Computed values

NbSbO4 in P-1, #2 by r²SCAN => K/G 1.66, longitudinal sound velocity vL 4.57 km/s, shear wave velocity 2.64 km/s, average speed of sound 2.93 km/s, θD 363 K, κL,min 0.95 W/m·K
KZnInCl4 in P21/m, #11 by r²SCAN+rVV10 shifted to the HSE06 gap => refractive index along the b axis at 589 nm 1.87, refractive index (589 nm, nearly ⊥ bc plane) 1.88, principal index of refraction at λ = 589 nm with vibration direction 4° from c 1.93
Ba2InSbSe5 in Cmc21, #36 by r²SCAN+rVV10 => Vzz at the In nucleus 5.96 ×10²¹ V/m², ηQ(In) 0.76, magnitude of CQ(In) 111 MHz, highest NQR transition frequency for In 17.7 MHz, Vzz at the Sb nucleus -13.5 ×10²¹ V/m², ηQ(Sb) 0.08
Ca2TiVO6 in C2/m, #12 by r²SCAN+U => volume per atom 11.0 Å³ per atom
La2Au4Sn3Ge in P-4m2, #115 by r²SCAN => number of electrons in occupied 4p states per Ge atom 2.8, normalized first moment of the occupied Ge 4p projected density of states about EF -3.41 eV
tin(II) sulfate (SnSO4) in P21/c, #14 by r²SCAN => number of electrons in occupied 5s states per Sn atom 1.8, band center ε_5s − E_VBM of occupied Sn states -2.80 eV, number of electrons in occupied 5p states per Sn atom 0.9, band center ε_5p − E_VBM of occupied Sn states -3.69 eV, number of electrons in occupied 3p states per S atom 1.2, band center ε_3p − E_VBM of occupied S states -6.65 eV
MnV5O12 in C2, #5 by r²SCAN+U => number of electrons in occupied 3d states per Mn atom 5.1, band center ε_3d − E_VBM of occupied Mn states -3.71 eV, number of electrons in occupied 3d states per V atom 3.0, band center ε_3d − E_VBM of occupied V states -5.00 eV, number of electrons in occupied 2p states per O atom 4.8, band center ε_2p − E_VBM of occupied O states -4.96 eV
Pd3AuAl2 in P21/m, #11 by r²SCAN => resistivity–mean free path product along the worst axis 25.9 ×10⁻¹⁶ Ω m²
CaAgIn6 in Cmmm, #65 by r²SCAN (remark: metallic, and in good metals electrons carry most of the heat) => K/G 6.56, longitudinal sound velocity vL 2.77 km/s, shear wave velocity 0.99 km/s, average speed of sound 1.12 km/s, θD 114 K, κL,min 0.31 W/m·K
CaIrSn3 in I4mm, #107 by r²SCAN => plasma energy 3.75 eV, rms Fermi velocity ⟨v_F²⟩^(1/2) 6.34 ×10⁵ m/s, bulk resistivity × electron mean free path 22.9 ×10⁻¹⁶ Ω m², minimum plasma frequency 3.31 eV, plasma frequency along the direction where it is highest 4.52 eV, product of bulk resistivity and mean free path (ρ0λ) along the optimal axis 16.3 ×10⁻¹⁶ Ω m²
La2MgAl7 in P-4m2, #115 by r²SCAN => absorptive part of the interband relative permittivity at 3 eV 18, absorptive part of the interband relative permittivity at 5 eV 6.2
Na3PrPm2S6 in C2/m, #12 by r²SCAN shifted to the HSE06 gap => refractive index n for 589 nm light polarised normal to (001) 2.25, na(589 nm) 2.41, refractive index along the b axis at 589 nm 2.41